First-principles data

DFT (r2SCAN) predicts that a (110)-oriented surface of L21 Co2TiAl has a workfunction of 4.5 eV.